DFT results

PBEsol gives PtSrSeO₆ (P312) a C13 of 61.03 GPa, a C33 of 126.7 GPa, a C44 of 43.96 GPa, a Hill-averaged Poisson ratio of 0.306, a polycrystalline P-wave velocity of 5.316 km s⁻¹ and a transverse sound velocity vt of the polycrystalline aggregate of 2.811 km s⁻¹. PBEsol gives RhEuSi (P4/nmm) a C13 of 42.29 GPa, a C33 of 84.51 GPa, a C44 of 38.59 GPa, a highest spin moment of any atom of 6.816 μ_B, a Hill-averaged Poisson ratio of 0.232 and a polycrystalline P-wave velocity of 4.202 km s⁻¹. BLYP predicts that Ca2AuAg (P4/mmm) has a C13 of 33.17 GPa, a C33 of 69.76 GPa, a C44 of 25.98 GPa, a Hill-averaged Poisson ratio of 0.285, a polycrystalline P-wave velocity of 3.491 km s⁻¹ and a transverse sound velocity vt of the polycrystalline aggregate of 1.914 km s⁻¹. PBEsol gives AuCuLaMg (R3m) a C13 of 51.16 GPa, a C33 of 81.74 GPa, a C44 of 29.46 GPa, an intraband plasma frequency ωp (isotropic average) of 4.913 eV, an ab-plane unscreened plasma frequency of 5.521 eV and an ωp ∥ c of 3.382 eV. PBEsol predicts that InNbTi₂ (P4/mmm) has a C13 of 88.41 GPa, a C33 of 167.5 GPa, a C44 of 69.77 GPa, an intraband plasma frequency ωp (isotropic average) of 4.457 eV, an ab-plane unscreened plasma frequency of 4.976 eV and an ωp ∥ c of 3.173 eV. PBEsol gives Cs2GeCl2I2 (I4/mmm) a C13 of 5.11 GPa, a C33 of 28.49 GPa, a C44 of 1.94 GPa and a Hill-averaged Poisson ratio of 0.328. PBEsol predicts that MgZnSe2 (I-42d) has a C13 of 47.62 GPa, a C33 of 69.65 GPa, a C44 of 29.13 GPa, a Hill-averaged Poisson ratio of 0.338, a polycrystalline P-wave velocity of 4.403 km s⁻¹ and a transverse sound velocity vt of the polycrystalline aggregate of 2.179 km s⁻¹. PBEsol predicts that WVTi (P3m1) has a C13 of 148.8 GPa, a C33 of 299.9 GPa, a C44 of 81.26 GPa, an intraband plasma frequency ωp (isotropic average) of 5.072 eV, an ab-plane unscreened plasma frequency of 4.823 eV and an ωp ∥ c of 5.538 eV. PBEsol gives YTiSe (P4/nmm) a C13 of 40.73 GPa, a C33 of 142.6 GPa, a C44 of 43.01 GPa, a highest spin moment of any atom of 0.429 μ_B and a Hill-averaged Poisson ratio of 0.276. HSE12s gives MoGaO₄F (P4/nmm) a C13 of 64.73 GPa, a C33 of 116.0 GPa, a C44 of 41.37 GPa, a Hill-averaged Poisson ratio of 0.293, a polycrystalline P-wave velocity of 6.198 km s⁻¹ and a transverse sound velocity vt of the polycrystalline aggregate of 3.353 km s⁻¹. PBEsol gives B₂CSe (I4̄2d) a C13 of 108.9 GPa, a C33 of 408.8 GPa, a C44 of 215.4 GPa, a Hill-averaged Poisson ratio of 0.147, a polycrystalline P-wave velocity of 9.628 km s⁻¹ and a transverse sound velocity vt of the polycrystalline aggregate of 6.196 km s⁻¹. optPBE-vdW gives Al₂Rh₃Fe (P4/mmm) a C13 of 152.5 GPa, a C33 of 269.9 GPa, a C44 of 108.4 GPa, a highest spin moment of any atom of 3.128 μ_B, a Hill-averaged Poisson ratio of 0.302 and a polycrystalline P-wave velocity of 6.002 km s⁻¹. PBEsol predicts that VIr2Zn (P4/mmm) has a C13 of 216.6 GPa, a C33 of 290.5 GPa, a C44 of 138.3 GPa, an intraband plasma frequency ωp (isotropic average) of 6.979 eV, an ab-plane unscreened plasma frequency of 7.002 eV and an ωp ∥ c of 6.931 eV. PBEsol gives NaAlSbH (P63mc) a C13 of 12.50 GPa, a C33 of 33.90 GPa, a C44 of 14.07 GPa, a Hill-averaged Poisson ratio of 0.233, a polycrystalline P-wave velocity of 4.055 km s⁻¹ and a transverse sound velocity vt of the polycrystalline aggregate of 2.394 km s⁻¹. HSE06 gives Rh2MgIn (P4/mmm) a C13 of 102.6 GPa, a C33 of 239.1 GPa, a C44 of 91.84 GPa, a Hill-averaged Poisson ratio of 0.265, a polycrystalline P-wave velocity of 5.290 km s⁻¹ and a transverse sound velocity vt of the polycrystalline aggregate of 2.990 km s⁻¹. r2SCAN predicts that Sr3SSe2 (P-3m1) has a C13 of 30.88 GPa, a C33 of 79.66 GPa, a C44 of 38.82 GPa, a Hill-averaged Poisson ratio of 0.227, a polycrystalline P-wave velocity of 4.606 km s⁻¹ and a transverse sound velocity vt of the polycrystalline aggregate of 2.738 km s⁻¹. PBEsol predicts that BaHOI (P63mc) has a C13 of 13.64 GPa, a C33 of 58.43 GPa, a C44 of 2.84 GPa and a Hill-averaged Poisson ratio of 0.373. PBEsol predicts that Ga₃Sr (R3̄m) has a C13 of 30.88 GPa, a C33 of 56.65 GPa, a C44 of 33.32 GPa, an intraband plasma frequency ωp (isotropic average) of 4.996 eV, an ab-plane unscreened plasma frequency of 5.284 eV and an ωp ∥ c of 4.365 eV. PBEsol gives Cd₄SSeTe₂ (I4̄2m) a C13 of 41.73 GPa, a C33 of 58.65 GPa, a C44 of 20.15 GPa, a Hill-averaged Poisson ratio of 0.360, a polycrystalline P-wave velocity of 3.466 km s⁻¹ and a transverse sound velocity vt of the polycrystalline aggregate of 1.622 km s⁻¹. PBEsol gives MgSr₂S₃ (P3̄m1) a C13 of 39.41 GPa, a C33 of 103.4 GPa, a C44 of 41.56 GPa, a Hill-averaged Poisson ratio of 0.262, a polycrystalline P-wave velocity of 5.451 km s⁻¹ and a transverse sound velocity vt of the polycrystalline aggregate of 3.095 km s⁻¹. PBEsol gives GaAl5N6 (P31m) a C13 of 103.7 GPa, a C33 of 368.7 GPa, a C44 of 106.4 GPa, a Hill-averaged Poisson ratio of 0.255, a hardness (Vickers, empirical estimate) of 17.74 GPa and a polycrystalline P-wave velocity of 9.735 km s⁻¹. HSE12s gives V₂Ag₂MgBaO₈ (P3̄) a C13 of 56.84 GPa, a C33 of 120.9 GPa, a C44 of 35.38 GPa, a Hill-averaged Poisson ratio of 0.318, a polycrystalline P-wave velocity of 5.102 km s⁻¹ and a transverse sound velocity vt of the polycrystalline aggregate of 2.637 km s⁻¹. LDA gives AlPSiS (P3m1) a C13 of 11.86 GPa, a C33 of 25.77 GPa, a C44 of 6.44 GPa and a Hill-averaged Poisson ratio of 0.251. optB88-vdW predicts that NbGe2 (I4/mmm) has a C13 of 61.44 GPa, a C33 of 257.3 GPa, a C44 of 124.8 GPa, a Hill-averaged Poisson ratio of 0.183, a polycrystalline P-wave velocity of 5.756 km s⁻¹ and a transverse sound velocity vt of the polycrystalline aggregate of 3.585 km s⁻¹. PBEsol gives AlZr₂Cd (P4/mmm) a C13 of 75.82 GPa, a C33 of 150.8 GPa, a C44 of 79.52 GPa, a Hill-averaged Poisson ratio of 0.296, a polycrystalline P-wave velocity of 4.956 km s⁻¹ and a transverse sound velocity vt of the polycrystalline aggregate of 2.668 km s⁻¹. PBEsol predicts that LuNaTe₂ (R3̄m) has a C13 of 19.80 GPa, a C33 of 47.11 GPa, a C44 of 19.69 GPa, a Hill-averaged Poisson ratio of 0.243, a polycrystalline P-wave velocity of 3.107 km s⁻¹ and a transverse sound velocity vt of the polycrystalline aggregate of 1.810 km s⁻¹. r2SCAN predicts that CuMo (P4/mmm) has a C13 of 167.5 GPa, a C33 of 265.4 GPa, a C44 of 122.0 GPa, a Hill-averaged Poisson ratio of 0.382, a polycrystalline P-wave velocity of 5.438 km s⁻¹ and a transverse sound velocity vt of the polycrystalline aggregate of 2.376 km s⁻¹. PBEsol gives Ge₅SSe₃Te (R3m) (remark: doubtful: it relaxed to a cell whose proportions differ from the given one's by over 8%) a C13 of 29.60 GPa, a C33 of 56.30 GPa, a C44 of 38.52 GPa, a Hill-averaged Poisson ratio of 0.232, a polycrystalline P-wave velocity of 3.988 km s⁻¹ and a transverse sound velocity vt of the polycrystalline aggregate of 2.355 km s⁻¹. PBEsol predicts that CuAl2AsSe2 (I-4m2) has a C13 of 58.35 GPa, a C33 of 99.46 GPa, a C44 of 41.04 GPa, a Hill-averaged Poisson ratio of 0.310, a polycrystalline P-wave velocity of 5.089 km s⁻¹ and a transverse sound velocity vt of the polycrystalline aggregate of 2.671 km s⁻¹. PBEsol predicts that GaIn₃Mg₂O₈ (R3̄m) has a C13 of 93.50 GPa, a C33 of 253.0 GPa, a C44 of 57.79 GPa, a Hill-averaged Poisson ratio of 0.313, a polycrystalline P-wave velocity of 6.335 km s⁻¹ and a transverse sound velocity vt of the polycrystalline aggregate of 3.307 km s⁻¹. PBEsol predicts that CuPt₂Hf (I4/mmm) has a C13 of 181.4 GPa, a C33 of 331.0 GPa, a C44 of 105.9 GPa, an intraband plasma frequency ωp (isotropic average) of 5.019 eV, an ab-plane unscreened plasma frequency of 4.270 eV and an ωp ∥ c of 6.253 eV. PBEsol predicts that KRhSe2 (P-3m1) has a C13 of 33.50 GPa, a C33 of 84.70 GPa, a C44 of 27.16 GPa, a Hill-averaged Poisson ratio of 0.275, a polycrystalline P-wave velocity of 4.251 km s⁻¹ and a transverse sound velocity vt of the polycrystalline aggregate of 2.369 km s⁻¹.